Relaxed structures from a DFT study of C on Sb's site at the intrinsic stacking fault on (111) in AlSb (F-43m)

They can include metastable forms, forms that only their symmetry keeps from distorting, and reference structures, such as a clean host or a free molecule. Many lattices were held, and may come from another functional. Learned potentials proposed many of the starting structures, and made any amorphous part.

A periodic cell with the fault and a point defect at one site (96 Al, 1 C and 95 Sb atoms, charge -1), relaxed in r2SCAN:
192
Lattice="13.1117 -7.5701 0 0 15.1401 0 0 0 28.5801" pbc="T T T"
Al 6.567 -3.791 0.001
Al 6.546 3.779 0.001
Al 0 7.582 0.001
Sb 6.574 -3.796 2.685
Sb 10.929 -3.786 2.679
Sb 0 -0.001 2.673
Sb 4.37 -0.003 2.679
Sb 8.741 0 2.661
Sb 2.183 3.785 2.679
Sb 6.538 3.774 2.685
Sb 10.925 3.787 2.679
Sb 0 7.591 2.685
Sb 4.371 7.57 2.661
Sb 8.743 7.567 2.679
Sb 2.187 11.357 2.679
Al 8.76 -5.058 3.608
Al 2.182 -1.26 3.584
Al 6.561 -1.266 3.569
Al 10.928 -1.256 3.569
Al 0 2.519 3.584
Al 4.352 2.512 3.608
Al 8.736 2.521 3.569
Al 2.185 6.314 3.569
Al 6.552 6.304 3.569
Al 10.93 6.31 3.584
Al 0 10.115 3.608
Al 4.376 10.091 3.569
Sb 6.563 -1.269 6.243
Sb 10.928 -1.253 6.243
Sb 8.732 2.52 6.243
Sb 2.183 6.317 6.243
Sb 6.549 6.302 6.243
Sb 4.379 10.09 6.243
Sb 8.781 -5.07 6.298
Sb 2.18 -1.259 6.265
Sb 0 2.517 6.265
Sb 4.331 2.5 6.298
Sb 10.931 6.311 6.265
Sb 0 10.139 6.298
Al 4.373 -2.525 7.139
Al 8.751 -2.528 7.148
Al 6.548 1.255 7.148
Al 10.925 1.272 7.148
Al 0 5.049 7.139
Al 4.361 5.042 7.148
Al 8.739 5.045 7.139
Al 2.187 8.842 7.148
Al 6.564 8.825 7.148
Al 10.974 -6.336 7.242
Al 2.138 1.234 7.242
Al 0 12.672 7.242
Sb 4.37 -2.523 9.805
Sb 8.757 -2.527 9.818
Sb 6.545 1.249 9.818
Sb 10.921 1.277 9.819
Sb 0 5.045 9.805
Sb 4.355 5.043 9.819
Sb 8.742 5.047 9.805
Sb 2.19 8.847 9.819
Sb 6.566 8.819 9.819
Sb 11.026 -6.367 9.942
Sb 2.086 1.204 9.942
Sb 0 12.732 9.942
Al 6.56 -3.788 10.69
Al 10.94 -3.807 10.72
Al 4.346 -0.001 10.72
Al 8.741 0 10.716
Al 2.172 3.764 10.72
Al 6.552 3.782 10.689
Al 10.938 3.807 10.72
Al 0 7.574 10.69
Al 4.371 7.57 10.716
Al 8.766 7.569 10.72
Al 2.173 11.377 10.72
Al 0 0 11.34
Sb 11.004 -3.936 13.394
Sb 6.574 -3.796 13.372
C 0 0 13.388
Sb 4.201 0.007 13.394
Sb 8.741 0 13.402
Sb 2.108 3.634 13.394
Sb 6.538 3.774 13.372
Sb 11.018 3.928 13.394
Sb 0 7.59 13.372
Sb 4.371 7.569 13.402
Sb 8.911 7.577 13.394
Sb 2.094 11.497 13.394
Al 11.442 -6.606 14.065
Al 1.67 0.964 14.066
Al 0 13.211 14.066
Al 4.37 -2.524 14.237
Al 0 5.045 14.237
Al 8.742 5.047 14.237
Al 8.809 -2.589 14.254
Al 6.465 1.235 14.254
Al 10.949 1.353 14.254
Al 4.302 4.98 14.254
Al 6.647 8.805 14.254
Al 2.162 8.923 14.254
Sb 11.008 -6.355 16.812
Sb 2.105 1.215 16.812
Sb 0.001 12.71 16.812
Sb 4.383 -2.53 16.93
Sb 8.763 -2.538 16.943
Sb 6.533 1.251 16.943
Sb 10.93 1.287 16.943
Sb 4.35 5.032 16.943
Sb 8.73 5.04 16.93
Sb 0.001 5.06 16.93
Sb 6.58 8.821 16.943
Sb 2.184 8.857 16.943
Al 6.566 -3.79 17.827
Al 10.953 -3.84 17.78
Al 4.311 0.005 17.78
Al 8.742 0 17.817
Al 2.16 3.73 17.78
Al 6.548 3.78 17.828
Al 10.962 3.835 17.78
Al 0.001 7.581 17.828
Al 4.372 7.57 17.817
Al 8.803 7.575 17.78
Al 2.151 11.405 17.78
Al 0.001 0 17.909
Sb 6.558 -3.786 20.509
Sb 10.933 -3.805 20.478
Sb 4.351 0.004 20.478
Sb 8.742 0 20.502
Sb 2.18 3.765 20.478
Sb 6.555 3.784 20.509
Sb 10.941 3.8 20.478
Sb 0.001 7.572 20.509
Sb 4.371 7.57 20.502
Sb 8.762 7.574 20.478
Sb 2.172 11.37 20.478
Sb 0.001 0 20.573
Al 8.749 -5.051 21.395
Al 2.192 -1.265 21.424
Al 6.543 -1.254 21.384
Al 10.928 -1.277 21.384
Al 0.001 2.53 21.423
Al 4.365 2.519 21.395
Al 8.755 2.531 21.384
Al 2.186 6.293 21.384
Al 6.57 6.316 21.384
Al 10.922 6.305 21.423
Al 0.001 10.101 21.395
Al 4.358 10.101 21.384
Sb 8.744 -5.048 24.081
Sb 2.192 -1.265 24.106
Sb 6.552 -1.26 24.075
Sb 10.928 -1.267 24.075
Sb 0.001 2.53 24.106
Sb 4.369 2.522 24.081
Sb 8.745 2.526 24.075
Sb 2.185 6.303 24.075
Sb 6.561 6.31 24.075
Sb 10.921 6.305 24.106
Sb 0.001 10.096 24.081
Sb 4.367 10.096 24.075
Al 10.926 -6.308 24.993
Al 4.377 -2.527 24.998
Al 8.74 -2.523 24.976
Al 2.187 1.262 24.993
Al 6.558 1.263 24.976
Al 10.928 1.26 24.976
Al 4.373 5.047 24.976
Al 8.736 5.043 24.998
Al 0.001 5.054 24.998
Al 2.185 8.83 24.976
Al 6.555 8.833 24.976
Al 0.001 12.615 24.993
Sb 10.926 -6.308 27.676
Sb 4.379 -2.528 27.683
Sb 8.743 -2.525 27.662
Sb 2.187 1.262 27.676
Sb 6.555 1.261 27.663
Sb 10.927 1.263 27.663
Sb 4.37 5.045 27.663
Sb 8.734 5.042 27.683
Sb 0 5.055 27.683
Sb 2.185 8.833 27.663
Sb 6.558 8.831 27.663
Sb 0 12.615 27.676
Al 10.926 -3.784 28.576
Al 0 0 28.574
Al 4.372 0 28.576
Al 8.742 0 28.561
Al 2.186 3.786 28.576
Al 10.926 3.784 28.576
Al 4.371 7.57 28.561
Al 8.74 7.57 28.576
Al 2.187 11.354 28.576

A periodic cell with the fault and a point defect at one site (96 Al, 1 C and 95 Sb atoms, charge -1), relaxed in r2SCAN:
192
Lattice="13.1117 -7.5701 0 0 15.1401 0 0 0 28.5801" pbc="T T T"
Sb 10.923 -3.784 2.648
Sb 6.558 3.786 2.648
Sb 2.185 11.352 2.648
Sb 6.559 -3.786 2.664
Sb 4.371 -0.001 2.658
Sb 8.743 -0.003 2.664
Sb 2.185 3.786 2.658
Sb 10.923 3.784 2.664
Sb 0.001 7.573 2.664
Sb 4.369 7.573 2.664
Sb 8.739 7.567 2.664
Sb -0.001 15.139 2.658
Al 8.746 -5.049 3.566
Al 13.108 -5.045 3.555
Al 6.556 -1.262 3.563
Al 10.93 -1.265 3.566
Al 4.374 2.525 3.555
Al 8.736 2.521 3.566
Al 2.185 6.308 3.563
Al 6.552 6.305 3.566
Al 10.926 6.308 3.563
Al 0.001 10.098 3.566
Al 4.37 10.098 3.566
Al 2.185 13.875 3.555
Sb 13.11 -5.046 6.238
Sb 6.556 -1.262 6.243
Sb 4.372 2.524 6.238
Sb 2.185 6.308 6.243
Sb 10.926 6.308 6.243
Sb 2.185 13.877 6.238
Sb 8.75 -5.053 6.25
Sb 10.936 -1.268 6.25
Sb 8.731 2.517 6.25
Sb 6.546 6.302 6.25
Sb 0 10.104 6.25
Sb 4.37 10.104 6.25
Al 8.742 -2.524 7.141
Al 2.185 1.261 7.131
Al 10.926 1.261 7.141
Al 8.74 5.046 7.142
Al 2.185 8.833 7.141
Al 6.556 8.831 7.141
Al 10.938 -6.316 7.162
Al 4.37 -2.51 7.162
Al 6.544 1.255 7.162
Al 0.012 5.039 7.162
Al 4.358 5.039 7.162
Al 0 12.63 7.162
Sb 10.954 -6.319 9.845
Sb 4.366 -2.494 9.845
Sb 8.738 -2.522 9.815
Sb 2.185 1.261 9.807
Sb 6.528 1.251 9.845
Sb 10.926 1.261 9.816
Sb 0.023 5.027 9.845
Sb 4.347 5.027 9.845
Sb 8.744 5.048 9.815
Sb 2.185 8.828 9.815
Sb 6.556 8.831 9.816
Sb 0.005 12.646 9.845
Al 6.548 -3.781 10.72
Al 10.925 -3.784 10.718
Al 8.734 0.004 10.721
Al 6.558 3.786 10.718
Al 10.934 3.789 10.721
Al 0 7.561 10.72
Al 4.371 7.561 10.721
Al 8.749 7.574 10.721
Al 2.185 11.353 10.718
Al 0.044 0.025 10.812
Al 4.327 0.025 10.812
Al 2.185 3.735 10.812
Sb 6.544 -3.779 13.403
Sb 10.926 -3.785 13.394
Sb 8.729 0.007 13.403
Sb 6.556 3.785 13.394
Sb 10.939 3.792 13.403
Sb -0.001 7.556 13.403
Sb 4.371 7.556 13.403
Sb 8.753 7.577 13.403
Sb 2.185 11.355 13.394
Sb 0.097 0.056 13.523
Sb 4.274 0.055 13.523
Sb 2.185 3.673 13.523
Al 10.95 -6.307 14.308
Al 4.358 -2.504 14.308
Al 8.739 -2.523 14.288
Al 6.532 1.263 14.308
Al 10.926 1.261 14.294
Al 0.01 5.026 14.308
Al 4.36 5.026 14.308
Al 8.743 5.047 14.288
Al 2.185 8.83 14.289
Al 6.556 8.831 14.294
Al 0.013 12.636 14.308
Al 2.185 1.262 14.913
Sb 11.095 -6.315 16.983
Sb 8.726 -2.514 16.971
Sb 4.294 -2.375 16.982
C 2.186 1.263 16.964
Sb 6.388 1.255 16.983
Sb 10.927 1.262 16.979
Sb 0.09 4.906 16.982
Sb 4.281 4.905 16.983
Sb 8.758 5.056 16.971
Sb 2.186 8.813 16.971
Sb 6.557 8.832 16.979
Sb 0.078 12.766 16.983
Al 0.515 0.297 17.639
Al 3.857 0.297 17.638
Al 2.186 3.192 17.638
Al 10.931 -3.787 17.831
Al 6.486 -3.725 17.833
Al 8.654 0.032 17.833
Al 6.553 3.783 17.831
Al 10.998 3.846 17.833
Al 0.017 7.48 17.833
Al 4.355 7.479 17.833
Al 8.83 7.602 17.833
Al 2.186 11.36 17.831
Sb 0.074 0.043 20.366
Sb 4.298 0.043 20.366
Sb 2.186 3.701 20.366
Sb 6.541 -3.777 20.509
Sb 10.939 -3.791 20.516
Sb 8.727 0.009 20.509
Sb 6.545 3.779 20.516
Sb 10.942 3.793 20.509
Sb 0 7.553 20.509
Sb 4.372 7.553 20.509
Sb 8.756 7.58 20.509
Sb 2.186 11.369 20.516
Al 6.488 -1.222 21.316
Al 2.186 6.23 21.316
Al 10.995 6.348 21.316
Al 8.742 -5.033 21.395
Al 10.915 -1.268 21.395
Al 2.186 -1.228 21.391
Al 0.03 2.507 21.391
Al 4.342 2.507 21.391
Al 8.742 2.537 21.395
Al 6.568 6.302 21.395
Al 0.012 10.087 21.395
Al 4.36 10.087 21.395
Sb 6.528 -1.245 24.023
Sb 2.186 6.276 24.023
Sb 10.955 6.325 24.023
Sb 8.737 -5.042 24.079
Sb 2.186 -1.257 24.076
Sb 10.921 -1.26 24.079
Sb 0.004 2.522 24.076
Sb 4.368 2.522 24.076
Sb 8.746 2.528 24.079
Sb 6.563 6.31 24.079
Sb 0.002 10.088 24.079
Sb 4.369 10.088 24.079
Al 8.717 -2.509 24.948
Al 8.767 5.061 24.948
Al 2.186 8.803 24.948
Al 10.93 -6.307 24.965
Al 4.369 -2.521 24.965
Al 2.186 1.262 24.981
Al 6.554 1.263 24.965
Al 10.927 1.262 24.977
Al 0.001 5.044 24.965
Al 4.371 5.044 24.965
Al 6.556 8.832 24.977
Al 0.003 12.619 24.965
Sb 8.73 -2.517 27.64
Sb 8.752 5.053 27.64
Sb 2.185 8.819 27.64
Sb 4.373 -2.524 27.652
Sb 2.185 1.262 27.663
Sb 6.557 1.26 27.652
Sb 10.927 1.262 27.662
Sb 0.001 5.049 27.652
Sb 4.37 5.049 27.652
Sb 13.11 5.046 27.652
Sb 6.556 8.832 27.662
Sb 10.925 8.83 27.652
Al 10.92 -3.781 28.54
Al 6.563 3.789 28.54
Al 2.185 11.348 28.54
Al 6.556 -3.784 28.559
Al -0.001 -0.001 28.555
Al 4.372 -0.001 28.555
Al 8.741 0 28.559
Al 2.186 3.787 28.555
Al 10.927 3.786 28.559
Al 0.001 7.57 28.559
Al 4.37 7.57 28.559
Al 8.742 7.57 28.559

A periodic cell with the fault and a point defect at one site (96 Al, 1 C and 95 Sb atoms, charge -1), relaxed in r2SCAN:
192
Lattice="13.1117 -7.5701 0 0 15.1401 0 0 0 28.5801" pbc="T T T"
Al 6.561 -3.786 0.002
Al 10.945 -3.795 0.041
Al 0.004 0.003 0.014
Al 4.367 0.003 0.013
Al 8.745 -0.003 0.002
Al 2.186 3.781 0.014
Al 6.538 3.775 0.041
Al 10.922 3.784 0.002
Al 0.002 7.575 0.002
Al 4.37 7.575 0.002
Al 8.738 7.567 0.002
Al 2.186 11.376 0.041
Sb 6.562 -3.786 2.677
Sb 10.965 -3.807 2.73
Sb 0.006 0.004 2.694
Sb 4.365 0.003 2.693
Sb 8.745 -0.005 2.677
Sb 2.185 3.778 2.694
Sb 6.517 3.763 2.73
Sb 10.92 3.785 2.677
Sb 0.003 7.576 2.677
Sb 4.368 7.575 2.678
Sb 8.738 7.565 2.677
Sb 2.185 11.4 2.73
Al 8.747 -5.051 3.58
Al 6.554 -1.261 3.577
Al 10.933 -1.264 3.58
Al 8.736 2.519 3.58
Al 2.185 6.307 3.578
Al 6.549 6.305 3.58
Al 10.928 6.31 3.578
Al -0.001 10.101 3.58
Al 4.371 10.101 3.58
Al 2.185 -1.207 3.67
Al 0.047 2.497 3.671
Al 4.324 2.496 3.671
Sb 6.537 -1.251 6.246
Sb 2.185 6.286 6.247
Sb 10.945 6.32 6.247
Sb 8.746 -5.05 6.252
Sb 10.931 -1.264 6.252
Sb 8.736 2.52 6.252
Sb 6.55 6.305 6.252
Sb 0 10.1 6.252
Sb 4.371 10.099 6.252
Sb 2.185 -1.14 6.37
Sb 0.105 2.463 6.371
Sb 4.266 2.463 6.37
Al 10.951 -6.287 7.147
Al 13.105 -2.555 7.147
Al 8.726 -2.515 7.116
Al 6.532 1.282 7.146
Al 10.927 1.262 7.143
Al 4.376 5.014 7.147
Al 8.756 5.055 7.116
Al 2.185 8.815 7.116
Al 6.556 8.831 7.143
Al 0.03 12.628 7.147
Al 4.34 12.627 7.146
Al 2.185 1.261 7.76
Sb 11.095 -6.324 9.809
Sb 8.725 -2.515 9.787
Sb 4.301 -2.371 9.808
Sb 6.387 1.245 9.808
C 2.186 1.261 9.802
Sb 10.926 1.263 9.817
Sb 0.098 4.909 9.809
Sb 4.271 4.907 9.81
Sb 8.756 5.055 9.787
Sb 2.185 8.814 9.787
Sb 6.555 8.83 9.817
Sb 0.071 12.773 9.809
Al 0.514 0.299 10.484
Al 3.857 0.296 10.482
Al 2.183 3.19 10.484
Al 10.933 -3.789 10.643
Al 6.549 3.78 10.642
Al 2.185 11.363 10.642
Al 6.492 -3.722 10.668
Al 8.654 0.024 10.668
Al 10.991 3.851 10.668
Al 0.023 7.483 10.668
Al 4.346 7.481 10.668
Al 8.829 7.593 10.668
Sb 0.081 0.047 13.229
Sb 4.29 0.046 13.227
Sb 2.185 3.691 13.229
Sb 10.916 -3.779 13.339
Sb 6.566 3.791 13.338
Sb 2.185 11.343 13.338
Sb 6.536 -3.772 13.357
Sb 8.719 0.01 13.357
Sb 10.946 3.799 13.357
Sb 0.001 7.546 13.357
Sb 4.368 7.545 13.357
Sb 8.763 7.58 13.357
Al 10.985 -6.314 14.197
Al 4.346 -2.47 14.197
Al 8.733 -2.519 14.246
Al 6.496 1.255 14.197
Al 10.926 1.262 14.24
Al 0.034 4.998 14.197
Al 4.336 4.998 14.198
Al 8.748 5.051 14.246
Al 2.185 8.822 14.246
Al 6.555 8.831 14.24
Al 0.024 12.671 14.197
Al 2.186 1.261 14.33
Sb 10.945 -6.316 16.907
Sb 4.369 -2.504 16.906
Sb 8.746 -2.526 16.939
Sb 6.539 1.254 16.906
Sb 10.927 1.262 16.937
Sb 0.016 5.035 16.907
Sb 4.355 5.035 16.907
Sb 8.738 5.045 16.939
Sb 2.186 8.837 16.939
Sb 6.556 8.832 16.937
Sb 0.003 12.637 16.907
Sb 2.186 1.262 17.005
Al 6.548 -3.777 17.822
Al 10.941 -3.792 17.814
Al 8.731 0.004 17.822
Al 6.543 3.777 17.814
Al 10.936 3.793 17.822
Al 0.003 7.559 17.822
Al 4.369 7.559 17.822
Al 8.753 7.574 17.822
Al 2.186 11.371 17.814
Al 4.377 -0.003 17.859
Al 2.186 3.792 17.86
Al 13.107 7.567 17.86
Sb 6.554 -3.782 20.51
Sb 10.931 -3.787 20.503
Sb 4.377 -0.003 20.539
Sb 8.738 0.001 20.51
Sb 2.186 3.792 20.54
Sb 6.553 3.783 20.503
Sb 10.93 3.788 20.511
Sb 0.002 7.567 20.511
Sb 4.37 7.567 20.511
Sb 8.745 7.571 20.511
Sb 13.106 7.567 20.54
Sb 2.186 11.36 20.503
Al 8.743 -5.044 21.407
Al 13.11 -5.045 21.425
Al 6.563 -1.265 21.432
Al 10.926 -1.263 21.407
Al 4.374 2.525 21.425
Al 8.741 2.526 21.407
Al 2.186 6.316 21.432
Al 6.558 6.307 21.407
Al 10.921 6.305 21.432
Al 0.003 10.094 21.407
Al 4.369 10.094 21.407
Al 2.186 13.876 21.425
Sb 8.744 -5.047 24.094
Sb 2.186 -1.263 24.107
Sb 6.564 -1.265 24.116
Sb 10.928 -1.263 24.094
Sb -0.001 2.525 24.107
Sb 4.373 2.525 24.107
Sb 8.739 2.524 24.094
Sb 2.186 6.317 24.117
Sb 6.555 6.307 24.094
Sb 10.92 6.305 24.117
Sb 0.001 10.096 24.094
Sb 4.37 10.096 24.094
Al 10.926 -6.308 25.009
Al 4.372 -2.524 25.009
Al 8.752 -2.529 25.013
Al 2.186 1.262 25.003
Al 6.558 1.262 25.009
Al 10.927 1.262 24.993
Al 0 5.048 25.009
Al 4.372 5.048 25.009
Al 8.731 5.041 25.014
Al 2.186 8.844 25.014
Al 6.556 8.832 24.993
Al 0 12.616 25.009
Sb 10.928 -6.309 27.691
Sb 4.371 -2.521 27.691
Sb 8.759 -2.533 27.697
Sb 2.185 1.262 27.683
Sb 6.555 1.261 27.691
Sb 10.927 1.262 27.674
Sb 0.002 5.047 27.691
Sb 4.369 5.047 27.692
Sb 8.724 5.037 27.698
Sb 6.556 8.832 27.674
Sb 2.186 8.852 27.698
Sb 0 12.619 27.691

A periodic cell with the fault and a point defect at one site (96 Al, 1 C and 95 Sb atoms, charge -1), relaxed in r2SCAN:
192
Lattice="13.1117 -7.5701 0 0 15.1401 0 0 0 28.5801" pbc="T T T"
Al 10.919 -3.814 0.011
Al 4.346 0.023 0.012
Al 8.741 0.002 0.003
Al 2.192 3.756 0.011
Al 10.957 3.796 0.012
Al 4.371 7.571 0.002
Al 8.765 7.593 0.012
Al 2.154 11.366 0.012
Al 0 0.002 0.616
Sb 11.023 -3.92 2.674
Sb 6.543 -3.777 2.662
C -0.001 0.003 2.658
Sb 4.203 -0.015 2.675
Sb 8.741 0.001 2.676
Sb 2.089 3.651 2.674
Sb 6.568 3.793 2.661
Sb 10.996 3.938 2.675
Sb 0 7.557 2.661
Sb 4.371 7.571 2.675
Sb 8.908 7.555 2.675
Sb 2.116 11.509 2.675
Al 1.67 -0.963 3.338
Al 0.001 1.934 3.336
Al 11.44 6.606 3.337
Al 8.752 -5.051 3.512
Al 10.946 -1.347 3.526
Al 6.47 -1.233 3.526
Al 4.36 2.519 3.513
Al 8.807 2.585 3.526
Al 2.166 6.223 3.526
Al 6.642 6.337 3.526
Al 0 10.107 3.513
Al 4.304 10.155 3.526
Sb 2.113 -1.219 6.064
Sb 0 2.441 6.063
Sb 10.998 6.351 6.064
Sb 8.754 -5.053 6.201
Sb 6.542 -1.253 6.203
Sb 10.927 -1.277 6.203
Sb 4.359 2.517 6.202
Sb 8.755 2.532 6.203
Sb 2.185 6.293 6.203
Sb 6.57 6.318 6.203
Sb 0 10.109 6.202
Sb 4.356 10.103 6.203
Al 4.305 -2.484 7.013
Al 0 4.971 7.012
Al 8.807 5.086 7.013
Al 10.954 -6.323 7.085
Al 8.731 -2.53 7.086
Al 2.159 1.248 7.085
Al 6.554 1.276 7.086
Al 10.939 1.257 7.086
Al 4.381 5.04 7.086
Al 2.173 8.828 7.086
Al 6.558 8.847 7.086
Al 0 12.649 7.085
Sb 4.343 -2.506 9.719
Sb 0 5.015 9.719
Sb 8.769 5.064 9.719
Sb 10.93 -6.31 9.769
Sb 8.736 -2.523 9.769
Sb 2.182 1.26 9.769
Sb 6.559 1.267 9.77
Sb 10.93 1.258 9.769
Sb 4.376 5.047 9.769
Sb 2.183 8.828 9.77
Sb 6.553 8.837 9.769
Sb 0 12.621 9.769
Al 6.533 -3.771 10.646
Al 6.58 3.799 10.646
Al 0 7.543 10.646
Al 10.928 -3.788 10.664
Al 0 0.001 10.679
Al 4.367 0.002 10.664
Al 8.742 0.001 10.669
Al 2.185 3.782 10.664
Al 10.929 3.788 10.664
Al 4.371 7.571 10.669
Al 8.745 7.572 10.664
Al 2.183 11.358 10.664
Sb 6.546 -3.779 13.349
Sb 6.566 3.791 13.349
Sb 0 7.559 13.349
Sb 10.928 -3.784 13.362
Sb 0 0 13.372
Sb 4.371 -0.002 13.362
Sb 8.741 0 13.364
Sb 2.184 3.786 13.362
Sb 10.925 3.786 13.362
Sb 4.371 7.57 13.364
Sb 8.741 7.568 13.362
Sb 2.187 11.356 13.362
Al 10.924 -6.307 14.271
Al 4.369 -2.523 14.28
Al 8.737 -2.526 14.264
Al 2.187 1.263 14.271
Al 6.556 1.267 14.264
Al 10.931 1.259 14.264
Al 0 5.045 14.28
Al 4.375 5.044 14.264
Al 8.742 5.047 14.28
Al 2.181 8.829 14.264
Al 6.556 8.837 14.264
Al 0 12.614 14.271
Sb 10.926 -6.308 16.965
Sb 4.374 -2.525 16.976
Sb 8.742 -2.525 16.96
Sb 2.186 1.262 16.965
Sb 6.555 1.263 16.96
Sb 10.929 1.263 16.96
Sb 4.371 5.045 16.96
Sb 8.738 5.045 16.975
Sb 0 5.051 16.975
Sb 2.184 8.833 16.96
Sb 6.558 8.833 16.96
Sb 0 12.616 16.965
Al 6.563 -3.789 17.877
Al 10.926 -3.786 17.872
Al 0.001 0 17.867
Al 4.371 0.002 17.872
Al 8.742 0 17.86
Al 2.187 3.784 17.872
Al 6.55 3.781 17.877
Al 10.928 3.784 17.872
Al 0.001 7.578 17.877
Al 4.371 7.57 17.86
Al 8.742 7.572 17.872
Al 2.184 11.355 17.872
Sb 0 0 20.546
Sb 8.741 0 20.54
Sb 4.371 7.57 20.54
Sb 6.571 -3.794 20.561
Sb 10.928 -3.786 20.553
Sb 4.369 -0.001 20.553
Sb 2.184 3.784 20.554
Sb 6.54 3.776 20.561
Sb 10.927 3.788 20.554
Sb 0 7.588 20.561
Sb 8.743 7.569 20.553
Sb 2.185 11.358 20.554
Al 6.558 -1.264 21.446
Al 10.928 -1.258 21.446
Al 8.738 2.523 21.446
Al 2.184 6.312 21.446
Al 6.554 6.306 21.446
Al 4.374 10.093 21.446
Al 8.758 -5.056 21.483
Al 2.182 -1.259 21.457
Al 0 2.519 21.457
Al 4.354 2.514 21.483
Al 10.93 6.311 21.457
Al 0 10.113 21.483
Sb 2.18 -1.258 24.137
Sb 6.558 -1.265 24.122
Sb 10.929 -1.256 24.121
Sb 0 2.518 24.137
Sb 8.736 2.524 24.122
Sb 2.183 6.314 24.121
Sb 6.553 6.305 24.121
Sb 10.931 6.312 24.137
Sb 4.375 10.094 24.122
Sb 8.779 -5.068 24.172
Sb 4.332 2.502 24.172
Sb 0 10.138 24.172
Al 4.369 -2.521 25.024
Al 8.746 -2.526 25.023
Al 6.55 1.26 25.023
Al 10.927 1.269 25.023
Al 0 5.046 25.024
Al 4.365 5.044 25.023
Al 8.743 5.048 25.024
Al 2.185 8.839 25.023
Al 6.561 8.83 25.023
Al 10.973 -6.334 25.113
Al 2.139 1.236 25.113
Al 0 12.672 25.113
Sb 4.353 -2.512 27.694
Sb 8.745 -2.526 27.695
Sb 6.55 1.261 27.695
Sb 10.927 1.269 27.695
Sb 0 5.028 27.694
Sb 4.366 5.044 27.695
Sb 8.758 5.058 27.694
Sb 2.184 8.839 27.695
Sb 6.561 8.831 27.695
Sb 11.029 -6.366 27.812
Sb 2.082 1.204 27.812
Sb 0 12.738 27.812
Al 6.542 -3.776 28.568
Al 6.569 3.794 28.568
Al 0 7.556 28.568
